Computed values

* ordered W0.5Mo0.5B2 in R3m, (11-20) surface plane, 7.5 Å film: DFT (PBE) (remark: doubtful: it includes the strain energy of another functional's geometry) surface energy 3.07 J m-2
* fluorite-type lutetium dihydride, (110) surface plane, 3.5 Å film: revPBE+D3(BJ) (remark: doubtful: it includes the strain energy of another functional's geometry) surface energy 1.58 J m-2
* ordered LiCl0.6Br0.4 in R-3m, (11-20) surface plane, 3.6 Å film: DFT-LDA surface energy 0.33 J m-2
* Ge1 Si3 Ta1 W1 in Amm2, (010) surface plane, 4.6 Å film: PET-OMat-S (machine-learned potential) surface energy 1.74 J m-2
* MoNi3 in Pmmn, (100) surface, 8.3 Å film: DFT (PBE) (remark: doubtful: it includes the strain energy of another functional's geometry) surface energy 2.23 J m-2
* Hf1 O4 W1 in Pmn21, (100) surface plane, 7.6 Å film: PET-MAD-S 1.6 (machine-learned potential) surface energy 1.59 J m-2
* GeSi2N4 in P21/m, (010) surface, 6.0 Å film: SevenNet-0 (machine-learned potential) surface energy 2.31 J m-2
* LaIrSi3 in I4mm, (100) surface, 6.4 Å film: r2SCAN+rVV10 (remark: doubtful: it includes the strain energy of another functional's geometry) surface energy 1.50 J m-2